Relaxed structures from a DFT study of As on O's site at the threading screw (c-type) dislocation in ZnO (P63mc)

They can include metastable forms and reference structures, such as a clean host or a free molecule. Learned potentials proposed many of the starting structures, and made any amorphous part.

The defect in the dipole's cell (AsO335Zn336, charge -1), relaxed in r2SCAN:
672
Lattice="17.7143 -19.567 2.6031 20.9673 19.567 -2.603 0 0 10.4225" pbc="T T T"
O 27.657 12.139 -1.486
O 18.058 12.104 -1.361
O 24.455 12.144 -1.286
O 16.448 14.887 -1.303
O 21.247 12.128 -1.242
O 19.629 14.954 -1.105
O 22.849 14.958 -1.074
Zn 14.763 10.217 -1.038
Zn 16.4 7.469 -0.85
Zn 27.705 10.261 -0.912
Zn 26.079 7.463 -0.787
Zn 18.015 10.226 -0.772
Zn 16.39 12.981 -0.815
O 21.212 17.764 -0.793
Zn 19.617 7.431 -0.671
Zn 22.851 7.451 -0.65
Zn 21.237 10.244 -0.664
Zn 24.468 10.261 -0.712
Zn 26.1 13.057 -0.695
Zn 17.992 4.647 -0.592
Zn 24.471 4.659 -0.57
Zn 19.623 13.044 -0.609
Zn 22.857 13.051 -0.574
Zn 21.232 4.651 -0.5
Zn 17.984 15.829 -0.469
Zn 21.235 15.838 -0.362
O 35.609 1.863 -0.221
O 5.12 4.65 -0.102
Zn 1.867 0.905 0.122
Zn 5.113 0.897 0.108
O 8.301 4.779 0.091
Zn 14.585 -0.883 0.166
Zn 8.314 0.853 0.191
Zn 37.292 0.899 0.185
O 32.327 1.962 0.216
O 9.768 2.135 0.169
O 34.063 4.691 0.242
O 28.997 -2.161 0.341
Zn 33.991 0.873 0.339
O 9.993 7.467 0.428
Zn 16.341 -3.658 0.503
Zn 30.72 -1.116 0.539
Zn 6.727 3.667 0.508
Zn 26.009 -3.656 0.575
O 11.647 4.652 0.603
O 11.6 10.283 0.593
Zn 11.539 1.544 0.744
O 30.832 4.73 0.701
O 30.979 -4.706 0.788
Zn 13.128 -3.575 0.848
O 13.214 7.474 0.795
Zn 9.828 3.925 0.929
Zn 8.281 6.58 0.864
O 29.243 7.495 0.911
O 14.809 10.281 0.942
Zn 27.582 -6.634 0.993
Zn 29.183 -4.014 0.994
Zn 32.519 3.752 1.003
O 8.284 -4.601 1.09
O 13.447 1.998 1.066
O 29.151 1.994 1.126
O 14.836 4.699 1.131
O 16.427 7.47 1.127
O 27.634 10.27 1.067
Zn 11.572 -6.484 1.241
O 9.96 -1.704 1.203
O 27.583 4.722 1.152
Zn 11.54 6.525 1.223
O 26.008 7.486 1.189
O 18.032 10.259 1.203
O 16.434 13.06 1.159
O 32.522 -1.929 1.337
Zn 30.848 1.042 1.299
O 19.616 7.431 1.306
O 22.819 7.455 1.328
O 21.226 10.268 1.313
O 24.425 10.292 1.266
O 26.044 13.106 1.286
Zn 9.958 -9.305 1.383
Zn 30.867 -6.578 1.404
O 5.106 -4.603 1.416
O 17.994 4.61 1.387
O 24.414 4.648 1.41
Zn 30.927 6.578 1.352
Zn 13.138 9.337 1.404
O 19.635 13.088 1.368
O 22.834 13.094 1.403
Zn 9.979 -3.678 1.506
O 21.21 4.618 1.479
Zn 29.31 9.357 1.542
O 18.041 15.901 1.51
Zn 8.358 -6.495 1.616
O 6.713 -1.799 1.585
O 16.354 1.77 1.645
O 26.015 1.876 1.578
Zn 13.149 3.826 1.649
Zn 29.296 3.875 1.578
Zn 14.744 12.14 1.574
O 21.238 15.895 1.616
O 19.588 1.806 1.72
O 22.822 1.815 1.719
Zn 14.755 6.584 1.656
Zn 27.68 6.599 1.709
Zn 16.37 9.342 1.719
Zn 32.467 -3.805 1.792
O 3.495 -1.801 1.761
O 35.667 -1.791 1.774
Zn 26.063 9.348 1.806
Zn 27.675 12.106 1.756
Zn 17.975 6.513 1.899
Zn 24.45 6.542 1.939
Zn 19.612 9.305 1.902
Zn 22.842 9.328 1.932
Zn 18.009 12.103 1.872
Zn 24.464 12.137 1.949
Zn 16.403 14.874 1.889
Zn 6.768 -3.728 2.011
O 21.169 -0.98 2.041
O 27.392 -0.834 2.026
Zn 16.336 3.72 1.982
Zn 26.072 3.791 2.019
Zn 21.219 6.518 1.999
Zn 21.233 12.115 1.991
O 17.914 -0.994 2.059
O 24.385 -0.975 2.059
O 1.86 0.983 2.104
O 5.128 0.992 2.095
Zn 19.623 14.902 2.13
Zn 3.517 -3.725 2.192
O 14.557 -1.047 2.198
Zn 11.076 -0.629 2.248
O 8.357 1.025 2.192
O 37.27 0.986 2.168
Zn 27.703 1.085 2.171
Zn 19.584 3.73 2.158
Zn 22.833 3.736 2.163
Zn 22.854 14.912 2.158
O 19.57 -3.758 2.344
Zn 8.273 -0.915 2.273
Zn 14.634 0.959 2.27
O 33.956 0.994 2.344
O 22.82 -3.758 2.364
Zn 33.953 -1.001 2.408
Zn 17.96 0.945 2.432
Zn 24.462 0.969 2.408
Zn 21.249 17.691 2.433
O 19.579 -14.919 2.454
O 21.2 -6.535 2.544
O 16.323 -3.753 2.481
Zn 28.995 -1.756 2.525
Zn 37.298 -0.955 2.538
Zn 1.883 -0.947 2.515
Zn 5.13 -0.949 2.452
Zn 21.206 0.95 2.453
O 6.749 3.761 2.497
O 16.316 -14.923 2.562
O 17.96 -12.136 2.639
O 21.205 -12.124 2.606
O 19.584 -9.332 2.636
O 17.965 -6.533 2.597
O 26.068 -3.708 2.561
O 24.422 -12.082 2.727
O 22.817 -9.31 2.673
O 24.453 -6.528 2.655
O 11.552 1.135 2.693
O 14.73 -12.105 2.825
O 16.356 -9.338 2.752
O 14.732 -6.565 2.805
O 13.082 -3.791 2.834
Zn 16.284 -1.805 2.831
Zn 19.545 -1.834 2.774
Zn 22.772 -1.832 2.787
Zn 3.496 1.826 2.822
O 8.348 6.572 2.839
O 26.073 -9.33 2.873
Zn 25.951 -1.769 2.936
Zn 6.721 1.829 2.919
O 9.951 3.856 2.88
Zn 17.971 -15.886 3.04
Zn 21.204 -15.889 3.007
O 13.118 -9.303 3.018
O 27.683 -6.53 2.965
Zn 21.185 -4.631 3.043
O 29.276 -3.681 2.998
Zn 35.666 1.787 2.982
O 32.425 3.747 2.994
O 9.992 9.325 3.031
O 11.5 -12.081 3.138
Zn 17.967 -4.625 3.103
Zn 24.409 -4.622 3.138
Zn 5.096 4.626 3.119
Zn 14.741 -15.903 3.219
Zn 19.594 -13.088 3.193
Zn 22.807 -13.088 3.237
Zn 19.589 -7.449 3.219
O 11.5 -6.495 3.22
Zn 9.824 1.923 3.222
O 11.603 6.501 3.205
Zn 16.37 -13.088 3.301
Zn 17.991 -10.279 3.302
Zn 21.199 -10.266 3.265
Zn 16.393 -7.458 3.343
Zn 22.8 -7.43 3.252
Zn 14.776 -4.665 3.305
O 30.856 6.534 3.332
Zn 24.395 -10.237 3.389
O 9.895 -9.289 3.362
Zn 26 -7.455 3.446
O 30.921 -6.436 3.388
Zn 27.597 -4.621 3.423
Zn 13.194 -1.928 3.396
Zn 32.572 1.864 3.449
Zn 34.137 4.645 3.449
Zn 8.254 4.682 3.396
O 13.21 9.299 3.384
Zn 14.778 -10.249 3.492
O 9.774 -3.826 3.475
O 30.709 1.029 3.492
O 29.253 9.333 3.521
Zn 13.168 -13.039 3.561
Zn 13.176 -7.433 3.644
O 8.258 -6.531 3.596
O 13.148 3.591 3.617
O 29.2 3.812 3.572
O 14.793 6.461 3.63
Zn 9.926 7.444 3.644
O 14.853 12.097 3.555
Zn 27.644 -10.236 3.656
O 27.628 6.558 3.688
O 16.424 9.28 3.696
O 27.639 12.124 3.733
Zn 11.568 -10.227 3.8
Zn 29.249 -7.416 3.796
Zn 11.551 -4.608 3.812
O 32.578 -3.658 3.795
O 26.033 9.334 3.783
Zn 11.541 10.248 3.826
O 18.056 12.095 3.847
As 30.646 -0.749 3.941
Zn 11.481 4.64 3.856
Zn 30.935 4.673 3.937
O 18.012 6.459 3.877
O 24.435 6.488 3.919
O 19.64 9.281 3.878
O 22.842 9.308 3.911
O 24.452 12.151 3.926
O 16.468 14.909 3.862
Zn 9.96 -7.431 4.013
Zn 30.815 -4.549 3.971
O 6.687 -3.636 4
O 11.351 -1.363 3.963
O 16.38 3.644 3.96
O 26.045 3.676 4.006
O 21.231 6.475 3.977
Zn 13.126 7.435 4.043
O 21.248 12.123 3.97
O 19.604 3.67 4.136
O 22.83 3.669 4.142
Zn 29.313 7.472 4.14
O 19.64 14.941 4.111
O 22.857 14.958 4.138
O 3.476 -3.665 4.171
O 27.603 0.839 4.185
Zn 14.765 10.22 4.174
Zn 9.563 -2.127 4.341
O 8.183 -0.779 4.253
O 14.624 0.839 4.268
Zn 12.785 1.727 4.332
Zn 29.08 2.063 4.32
Zn 14.696 4.606 4.323
Zn 27.693 10.247 4.311
Zn 8.284 -4.746 4.377
O 5.07 -0.867 4.431
O 34.223 -0.808 4.436
O 17.949 0.887 4.408
O 21.207 0.886 4.433
O 24.442 0.871 4.394
Zn 27.653 4.745 4.407
Zn 16.359 7.419 4.356
Zn 26.054 7.484 4.431
Zn 17.998 10.213 4.431
Zn 16.403 13.009 4.386
O 21.251 17.759 4.415
O 1.876 -0.879 4.493
O 37.364 -0.868 4.515
Zn 19.597 7.423 4.537
Zn 21.226 10.238 4.547
Zn 24.455 10.27 4.503
Zn 26.094 13.067 4.52
Zn 5.118 -4.641 4.643
Zn 17.949 4.628 4.621
Zn 24.451 4.659 4.646
Zn 22.836 7.449 4.563
Zn 19.621 13.031 4.603
Zn 22.853 13.053 4.64
Zn 32.647 -1.897 4.693
Zn 21.212 4.644 4.709
Zn 17.997 15.814 4.749
O 16.357 -1.877 4.818
O 19.607 -1.879 4.754
O 22.889 -1.88 4.768
O 3.515 1.878 4.803
Zn 16.252 1.851 4.777
Zn 26.063 1.881 4.839
Zn 21.243 15.835 4.847
Zn 6.689 -1.859 4.909
O 26.27 -1.836 4.91
O 6.816 1.868 4.903
Zn 19.569 1.867 4.941
Zn 22.83 1.866 4.946
O 17.952 -15.818 5.019
O 21.206 -15.817 4.986
O 21.224 -4.652 5.024
Zn 3.491 -1.873 4.999
Zn 35.761 -1.891 4.973
O 35.651 1.886 4.972
O 17.967 -4.653 5.083
O 24.502 -4.64 5.121
O 5.147 4.639 5.101
O 14.695 -15.837 5.2
O 19.589 -13.041 5.171
O 22.825 -13.035 5.216
O 21.21 -10.24 5.244
O 19.591 -7.448 5.198
O 22.838 -7.432 5.231
O 10.149 1.884 5.153
O 16.338 -13.047 5.281
O 17.978 -10.265 5.28
O 16.378 -7.491 5.321
O 14.792 -4.769 5.284
Zn 17.986 -0.891 5.282
Zn 21.235 -0.904 5.27
Zn 24.511 -0.89 5.289
Zn 1.887 0.909 5.334
Zn 5.151 0.901 5.323
O 24.436 -10.238 5.364
O 26.05 -7.482 5.422
O 27.716 -4.712 5.415
O 13.331 -2.121 5.368
Zn 14.787 -0.843 5.385
Zn 27.873 -0.765 5.384
Zn 8.494 0.892 5.398
Zn 37.317 0.903 5.395
O 32.433 1.957 5.432
O 8.408 4.651 5.365
O 34.076 4.698 5.43
Zn 17.957 -17.741 5.459
O 13.106 -13.031 5.54
O 14.727 -10.245 5.471
O 13.104 -7.449 5.626
Zn 19.598 -3.678 5.577
Zn 22.834 -3.682 5.592
O 29.963 -0.544 5.629
Zn 34.095 0.858 5.573
O 10.005 7.442 5.623
Zn 19.589 -14.943 5.685
Zn 16.368 -3.659 5.694
Zn 6.744 3.664 5.738
Zn 16.359 -14.951 5.788
Zn 21.198 -12.121 5.837
O 11.501 -10.242 5.78
O 29.34 -7.44 5.781
Zn 17.99 -6.481 5.825
Zn 21.2 -6.479 5.778
O 11.45 -4.634 5.808
Zn 26.071 -3.646 5.75
O 11.637 4.645 5.828
O 11.598 10.241 5.803
Zn 17.987 -12.141 5.872
Zn 19.593 -9.303 5.867
Zn 22.8 -9.287 5.908
Zn 24.419 -6.47 5.891
O 30.818 4.67 5.925
Zn 24.389 -12.11 5.974
Zn 16.398 -9.336 5.99
O 9.884 -7.446 5.995
O 30.995 -4.629 5.984
Zn 11.561 -1.522 5.952
O 13.205 7.44 6.018
Zn 14.78 -12.121 6.056
Zn 26.016 -9.342 6.103
Zn 14.816 -6.568 6.061
Zn 13.27 -3.911 6.126
Zn 9.962 3.588 6.071
Zn 8.332 6.489 6.057
O 29.243 7.49 6.121
Zn 27.6 -6.592 6.165
Zn 32.565 3.789 6.244
O 14.816 10.239 6.15
Zn 13.173 -9.312 6.252
O 9.652 -1.981 6.284
Zn 30.787 1.459 6.267
O 28.972 2.055 6.302
O 14.818 4.614 6.295
O 16.417 7.43 6.331
O 27.652 10.303 6.289
Zn 11.574 -12.108 6.379
Zn 11.562 -6.508 6.425
O 8.266 -4.679 6.35
Zn 29.204 -4.172 6.423
O 13.143 1.721 6.399
O 27.575 4.736 6.381
O 26.012 7.499 6.407
O 18.043 10.218 6.407
O 16.47 12.98 6.36
Zn 11.525 6.491 6.46
O 19.627 7.418 6.515
O 22.832 7.447 6.541
O 21.236 10.264 6.525
O 24.434 10.299 6.479
O 26.062 13.12 6.498
Zn 9.963 -9.312 6.595
Zn 30.907 -6.558 6.6
O 5.107 -4.593 6.622
O 17.999 4.609 6.603
O 24.437 4.619 6.625
Zn 30.918 6.55 6.553
Zn 13.142 9.306 6.614
O 19.646 13.08 6.582
O 22.846 13.098 6.617
O 32.655 -1.798 6.674
Zn 13.123 3.693 6.712
O 21.226 4.61 6.689
O 18.05 15.897 6.735
O 16.386 1.81 6.773
O 26.069 1.766 6.827
Zn 14.746 6.504 6.83
Zn 29.317 9.357 6.754
Zn 14.766 12.091 6.793
O 21.254 15.898 6.825
Zn 8.348 -6.566 6.867
Zn 9.955 -3.808 6.864
O 6.747 -1.755 6.881
O 19.603 1.805 6.923
O 22.844 1.798 6.928
Zn 29.26 3.898 6.891
Zn 27.677 6.614 6.942
Zn 16.376 9.302 6.921
Zn 32.516 -3.759 6.971
O 3.513 -1.796 6.981
O 35.765 -1.815 6.964
Zn 26.078 9.368 7.02
Zn 17.98 6.512 7.108
Zn 24.464 6.524 7.147
Zn 19.629 9.289 7.113
Zn 22.856 9.323 7.142
Zn 18.045 12.051 7.086
Zn 16.496 14.758 7.15
Zn 6.769 -3.706 7.212
Zn 16.339 3.737 7.203
Zn 26.088 3.721 7.21
Zn 21.231 6.51 7.209
Zn 21.25 12.112 7.203
Zn 24.484 12.148 7.159
O 17.963 -0.986 7.269
O 21.224 -0.986 7.25
O 24.491 -1.008 7.261
O 1.88 0.987 7.317
O 5.159 1.004 7.307
Zn 19.646 14.899 7.338
O 17.958 -17.683 7.441
Zn 3.522 -3.722 7.411
O 27.854 -1.132 7.404
O 14.742 -1.01 7.384
Zn 31.176 -0.795 7.417
Zn 12.016 0.661 7.45
O 37.29 0.989 7.382
O 8.524 1.059 7.431
Zn 19.594 3.728 7.362
Zn 22.844 3.722 7.375
Zn 22.875 14.92 7.369
Zn 8.474 -0.949 7.501
Zn 14.825 0.93 7.467
Zn 27.739 0.927 7.458
O 19.592 -3.756 7.556
O 22.84 -3.768 7.57
Zn 24.461 0.938 7.639
Zn 17.973 0.955 7.627
O 34.023 1.018 7.562
Zn 21.259 17.691 7.65
O 19.593 -14.918 7.665
O 16.344 -3.754 7.684
O 26.093 -3.811 7.726
Zn 1.906 -0.941 7.735
Zn 5.146 -0.935 7.68
Zn 34.195 -0.936 7.692
Zn 21.215 0.946 7.661
O 6.762 3.76 7.716
O 16.33 -14.912 7.77
O 21.218 -12.133 7.817
O 19.59 -9.335 7.846
O 17.972 -6.539 7.805
O 21.209 -6.541 7.755
Zn 37.364 -0.948 7.756
O 17.968 -12.134 7.85
O 24.458 -12.139 7.948
O 22.829 -9.334 7.885
O 24.452 -6.55 7.869
O 11.552 -1.107 7.894
O 14.732 -12.102 8.034
O 16.358 -9.338 7.967
O 14.749 -6.559 8.036
Zn 26.084 -1.855 8.025
Zn 19.592 -1.83 7.986
Zn 22.837 -1.84 7.987
Zn 3.522 1.835 8.028
O 8.358 6.573 8.032
O 26.068 -9.371 8.077
O 27.671 -6.618 8.137
O 13.147 -3.839 8.078
Zn 16.375 -1.822 8.104
Zn 6.798 1.812 8.069
O 10.009 3.807 8.058
Zn 21.22 -15.887 8.217
O 13.113 -9.305 8.229
O 30.826 1.02 8.171
Zn 35.705 1.828 8.216
O 32.469 3.764 8.21
O 9.98 9.311 8.245
Zn 17.982 -15.879 8.25
Zn 17.99 -4.631 8.304
Zn 21.204 -4.634 8.256
O 29.265 -3.953 8.307
Zn 5.111 4.618 8.342
Zn 14.758 -15.889 8.425
Zn 19.6 -13.087 8.405
O 11.493 -12.092 8.358
Zn 19.597 -7.452 8.43
O 11.498 -6.482 8.407
Zn 24.413 -4.64 8.361
Zn 13.276 -1.906 8.411
O 11.598 6.509 8.441
Zn 16.375 -13.081 8.513
Zn 22.816 -13.102 8.453
Zn 17.996 -10.279 8.517
Zn 21.202 -10.275 8.477
Zn 22.802 -7.452 8.463
Zn 8.312 4.672 8.534
O 30.854 6.512 8.53
Zn 24.402 -10.286 8.598
O 9.896 -9.273 8.575
Zn 16.409 -7.465 8.569
O 30.937 -6.535 8.575
Zn 14.841 -4.671 8.591
Zn 32.532 1.847 8.647
Zn 9.893 1.942 8.617
O 13.207 9.306 8.595
Zn 14.777 -10.247 8.706
Zn 25.985 -7.505 8.661
Zn 27.495 -4.763 8.722
Zn 29.089 -2.056 8.698
O 13.323 3.844 8.682
Zn 34.161 4.656 8.687
O 29.257 9.321 8.73
Zn 13.175 -13.035 8.777
Zn 13.173 -7.431 8.845
O 8.31 -6.44 8.841
O 9.957 -3.567 8.832
O 14.843 6.549 8.81
O 14.834 12.092 8.776
Zn 27.641 -10.271 8.866
O 32.687 -3.905 8.923
O 29.254 3.663 8.852
O 27.652 6.506 8.914
Zn 9.919 7.436 8.868
O 16.439 9.315 8.901
Zn 11.563 -10.23 9.016
Zn 29.246 -7.458 9.005
Zn 11.544 4.619 9.028
O 26.049 9.323 8.995
Zn 11.531 10.23 9.034
Zn 11.621 -4.623 9.062
O 30.979 -1.683 9.078
Zn 30.949 4.647 9.146
O 18.028 6.474 9.089
O 24.446 6.488 9.125
O 19.648 9.287 9.091
O 22.848 9.309 9.119
Zn 9.978 -7.418 9.246
Zn 30.912 -4.671 9.224
O 6.724 -3.63 9.189
O 11.741 1.386 9.17
O 16.414 3.649 9.193
O 26.05 3.672 9.189
O 21.243 6.478 9.187
Zn 13.14 7.441 9.235
O 19.629 3.672 9.341
O 3.504 -3.664 9.388
O 14.909 0.792 9.45
O 27.676 0.832 9.432
O 22.844 3.672 9.352
Zn 29.322 7.458 9.355
Zn 8.414 -4.588 9.541
O 8.486 -0.828 9.499
Zn 29.428 1.791 9.515
Zn 13.533 2.143 9.544
Zn 6.751 -7.409 9.565
Zn 10.34 -1.709 9.558
O 18.029 0.875 9.606
O 21.232 0.884 9.639
O 24.457 0.871 9.615
Zn 27.705 4.66 9.602
Zn 14.819 4.758 9.579
O 1.899 -0.889 9.713
O 5.155 -0.88 9.656
O 37.354 -0.88 9.735
O 34.168 -0.843 9.673
Zn 32.775 -2.184 9.8
Zn 5.165 -4.622 9.856
O 19.549 -1.882 9.966
O 22.794 -1.896 9.964
O 25.992 -1.941 9.999
Zn 6.859 -1.839 10.011
O 3.488 1.877 10.009
Zn 26.096 1.896 10.022
O 16.26 -1.864 10.088
O 6.738 1.884 10.057
Zn 16.412 1.869 10.095
O 17.962 -15.811 10.23
O 21.216 -15.81 10.196
O 21.189 -4.66 10.235
Zn 3.545 -1.865 10.202
Zn 35.755 -1.892 10.222
Zn 19.617 1.877 10.162
Zn 22.847 1.873 10.162
O 24.447 -4.667 10.341
O 17.928 -4.649 10.287
O 12.924 -1.875 10.343
O 14.715 -15.813 10.407
O 19.585 -13.034 10.383
O 22.823 -13.043 10.429
O 19.57 -7.446 10.409
O 22.816 -7.446 10.441
O 16.34 -13.033 10.492
O 17.961 -10.246 10.494
O 21.198 -10.243 10.455
O 16.333 -7.446 10.544
Zn 17.926 -0.893 10.498
Zn 21.174 -0.903 10.482
Zn 24.394 -0.901 10.499
Zn 27.504 -0.824 10.499
O 24.423 -10.252 10.572
O 26.029 -7.515 10.636
O 14.675 -4.647 10.56
Zn 17.978 -17.732 10.668
O 14.722 -10.234 10.683
O 27.587 -4.811 10.676
O 13.113 -13.024 10.753
O 13.086 -7.441 10.823
Zn 19.568 -3.681 10.787
Zn 22.798 -3.687 10.805
Zn 19.6 -14.937 10.897
Zn 16.377 -14.934 11.003
Zn 21.199 -12.123 11.05
O 11.497 -10.242 10.992
O 29.316 -7.468 10.991
Zn 17.973 -6.474 11.042
Zn 21.186 -6.485 10.988
O 11.455 -4.637 11.034
Zn 17.986 -12.125 11.084
Zn 19.586 -9.3 11.08
Zn 22.793 -9.298 11.117
Zn 24.406 -6.493 11.095
Zn 24.397 -12.127 11.173
Zn 16.38 -9.302 11.199
O 9.893 -7.434 11.22
Zn 14.782 -12.108 11.27
Zn 26.003 -9.365 11.317
Zn 14.757 -6.485 11.254
Zn 13.166 -9.297 11.461
Zn 11.565 -12.113 11.582
O 17.936 -17.691 12.65
